Task: estimate the revTPSS result for O3-potassium chromium disulfide.
Answer: largest atomic spin magnetic moment 2.994 Bohr magnetons
Measurements on it find an ordered moment of 3.04 μB (for Cr, powder neutron diffraction).

Q: What does r2SCAN+SOC give for a neutral vacancy on the Nb sublattice (site 3 of 3) in TaNb2C3 (P2/m, No. 10) (24-atom cell, from the pure elements) (remark: doubtful: it includes the strain energy of another functional's geometry)?
A: The formation energy E_f is 4.55 eV.

Task: estimate the r2SCAN+rVV10 result for a two-dimensional structure of SnSb2Te4 (R-3m, No. 166) (1 layer).
Answer: calculated bandgap energy 0.78 eV

Task: estimate the DFT-LDA result for a neutral Zn interstitial in Hf3ZnN (Cmcm, No. 63) (30-atom cell).
Answer: DOS near EF (about ±0.4 eV) 0.575 states/eV per atom